Rh₂Ni₃Y (space group P6/mmm, hexagonal) was studied in SevenNet-l3i5 (machine-learned potential), where its formation energy equals -0.29 eV per atom.

Within SCAN, HfTe2 (space group P-3m1) (remark: doubtful: it includes the strain energy of another functional's geometry) is found to have a formation energy of -0.86 eV per atom.

Experimentally, BaCl2 (Pnma) has a formation enthalpy of -205.6 kcal/mol (298 K). cubic barium chloride was studied in PBEsol, where its formation energy equals -2.64 eV per atom.

Within PBE, Ti₂ZrHfSi₄ (space group Pm, monoclinic) is found to have a formation energy of -0.81 eV per atom.

Within PBE, Ti2PbBiO6 (space group R3) (remark: doubtful: it includes the strain energy of another functional's geometry) is found to have a formation energy of -2.14 eV per atom.

Within MACE-MPA-0 (machine-learned potential), SnMgCS (space group R3m, rhombohedral) is found to have a formation energy of 0.24 eV per atom.

ordered In₀.₂₅Ga₀.₇₅Sb (space group P-43m, cubic) was studied in LDA, where its formation energy equals -0.10 eV per atom.

Within PBEsol, NiLaSi (space group I4₁md, tetragonal) (remark: doubtful: it includes the strain energy of another functional's geometry) is found to have a formation energy of -0.70 eV per atom.

PtPdS₂ (space group Pmm2, orthorhombic) was studied in PBEsol, where its formation energy equals -0.43 eV per atom.

Within SevenNet-0 (machine-learned potential), InPd₂Ca₂ (space group C2/c, monoclinic) is found to have a formation energy of -0.72 eV per atom.

AlInS₃ (space group Cm, monoclinic) was studied in PET-OMAD-S (machine-learned potential), where its formation energy equals -0.79 eV per atom.

Within PBEsol, Al₂SnO₄ (space group Ama2, orthorhombic) is found to have a formation energy of -2.50 eV per atom.